* Cu₂SiTe₃ (Pnma), temperature: 300: r2SCAN lattice thermal conductivity along c at 300 K by the Boltzmann equation in r2SCAN 1.95 W/(m K)
* AlSbO₄ (Cmmm), temperature: 300: r2SCAN lattice thermal conductivity along c at 300 K by the Boltzmann equation in r2SCAN 58.40 W/(m K)
* AsTe2 (P21/c), temperature: 300: r²SCAN+rVV10 lattice thermal conductivity along c at 300 K by the Boltzmann equation in r2SCAN 0.77 W/(m K)
* InCdPS (R3m), temperature: 300: r2SCAN lattice thermal conductivity along c at 300 K by the Boltzmann equation in r2SCAN 17.90 W/(m K)
* Ag₃CsS₂ (P-3m1), temperature: 300: r2SCAN lattice thermal conductivity along c at 300 K by the Boltzmann equation in r2SCAN 0.35 W/(m K)
* GaInTl₂Te₄ (P4/nbm), temperature: 300: r²SCAN+rVV10 lattice thermal conductivity along c at 300 K by the Boltzmann equation in r2SCAN 0.75 W/(m K)
* TaLaCa₂O₆ (P2₁), temperature: 300: r2SCAN lattice thermal conductivity along c at 300 K by the Boltzmann equation in r2SCAN 2.00 W/(m K)
* BaGeP₂ (I-42d), temperature: 300: r²SCAN+rVV10 lattice thermal conductivity along c at 300 K by the Boltzmann equation in r2SCAN 1.16 W/(m K)
* InSbTeSe₂ (R3m), temperature: 300: r²SCAN+rVV10 lattice thermal conductivity along c at 300 K by the Boltzmann equation in r2SCAN 0.48 W/(m K)
* Sm₃O₇As (P2₁/c), temperature: 300: r2SCAN lattice thermal conductivity along c at 300 K by the Boltzmann equation in r2SCAN 3.42 W/(m K)
* full-Heusler TiFe₂Si, temperature: 300: r2SCAN lattice thermal conductivity along c at 300 K by the Boltzmann equation in r2SCAN 78.60 W/(m K)
* Te₂Se (P2/c), temperature: 300: r²SCAN+rVV10 lattice thermal conductivity along c at 300 K by the Boltzmann equation in r2SCAN 0.52 W/(m K)
* Mg₃TeO₆ (R-3), temperature: 300: r2SCAN lattice thermal conductivity along c at 300 K by the Boltzmann equation in r2SCAN 8.40 W/(m K), rise in the lattice thermal conductivity in r2SCAN at 300 K with one isotope of each element 1.2 %
* Sc₂O₃ (R-3c), temperature: 300: r2SCAN lattice thermal conductivity along c at 300 K by the Boltzmann equation in r2SCAN 15.68 W/(m K) [measured: Sc2O3 (Ia-3): thermal conductivity 16.5 W/(m K) (single crystal)]
* In₇As₅S₃ (R3m), temperature: 300, grain: 50: r²SCAN+rVV10 lattice thermal conductivity along c at 300 K by the Boltzmann equation in r2SCAN 8.44 W/(m K), share of the lattice thermal conductivity in r2SCAN with dispersion forces at 300 K that is left in grains of 50 nm 31 %
* GeSi₂As (R-3m), temperature: 300: r²SCAN+D4 lattice thermal conductivity along c at 300 K by the Boltzmann equation in r2SCAN 3.01 W/(m K)
* GaRu₂ReGe₄ (P-4n2), temperature: 300: r2SCAN lattice thermal conductivity along c at 300 K by the Boltzmann equation in r2SCAN 1.55 W/(m K)
* MoO₃ (I23), temperature: 300: r2SCAN lattice thermal conductivity along c at 300 K by the Boltzmann equation in r2SCAN 5.06 W/(m K)
* AlSiS3 (C2/m), temperature: 300: r²SCAN+rVV10 lattice thermal conductivity along c at 300 K by the Boltzmann equation in r2SCAN 4.38 W/(m K)
* ZnBe2Te3 (Cmc21), temperature: 300: r²SCAN+rVV10 lattice thermal conductivity along c at 300 K by the Boltzmann equation in r2SCAN 19.75 W/(m K)
* AlMgSiP₃ (C222), temperature: 300: r2SCAN lattice thermal conductivity along c at 300 K by the Boltzmann equation in r2SCAN 33.76 W/(m K)
* YLu₅N₆ (C2/m), temperature: 300, grain: 50: r2SCAN lattice thermal conductivity along c at 300 K by the Boltzmann equation in r2SCAN 15.13 W/(m K), share of the lattice thermal conductivity in r2SCAN at 300 K that is left in grains of 50 nm 47 %
* AuCsSiP₂ (Cmme), temperature: 300: r2SCAN lattice thermal conductivity along c at 300 K by the Boltzmann equation in r2SCAN 2.00 W/(m K)
* delafossite GaCuO₂, temperature: 300: r2SCAN lattice thermal conductivity along c at 300 K by the Boltzmann equation in r2SCAN 42.83 W/(m K)
* ThRu4Sb12 (Im-3), temperature: 300: r2SCAN lattice thermal conductivity along c at 300 K by the Boltzmann equation in r2SCAN 1.07 W/(m K)
* CaIn2O4 (Fd-3m), temperature: 300: r2SCAN lattice thermal conductivity along c at 300 K by the Boltzmann equation in r2SCAN 14.62 W/(m K)
* Zn2Te3O8 (C2/c), temperature: 300: r2SCAN lattice thermal conductivity along c at 300 K by the Boltzmann equation in r2SCAN 1.97 W/(m K)
* Y2TeS2 (Immm), temperature: 300: r²SCAN+rVV10 lattice thermal conductivity along c at 300 K by the Boltzmann equation in r2SCAN 3.45 W/(m K)
* ZnThSbN (P4/nmm), temperature: 300: r2SCAN lattice thermal conductivity along c at 300 K by the Boltzmann equation in r2SCAN 1.44 W/(m K)
* Al₂Si₂O₇ (P-1), temperature: 300: r2SCAN lattice thermal conductivity along c at 300 K by the Boltzmann equation in r2SCAN 25.65 W/(m K)
* ZnGeTeO6 (P42nm), temperature: 300: r2SCAN lattice thermal conductivity along c at 300 K by the Boltzmann equation in r2SCAN 16.48 W/(m K)
* cubic pyrochlore Y₂Ge₂O₇, temperature: 300: r2SCAN lattice thermal conductivity along c at 300 K by the Boltzmann equation in r2SCAN 7.69 W/(m K)